| Formula | Theory | Remark | Energy of the pair of substitutional Re and a vacancy on Ir sites above the most stable state of Re there [eV] |
|---|---|---|---|
| Re diffusion in Ir (bulk) | r²SCAN | this method missed its lab check; not relaxed in its magnetic state | 1.61 |